First-principles data

rev-vdW-DF2 run on solid Zn2(C6H19N4Si)2(Et)2 (C6H19N4Si has SMILES CN(C)[Si]([NH-])(N(C)C)N(C)C), molecular crystal, sp. gr. P21/c, Z(primitive) = 2 finished: ⟨Zn–C⟩ = 1.982 Å, ⟨Zn–N⟩ = 2.182 Å, closest approach of hydrogen atoms in different molecules = 2.13 Å, intermolecular d_min(C···H) = 2.72 Å, intermolecular d_min(N···H) = 2.77 Å, intermolecular d_min(Zn···C) = 4.26 Å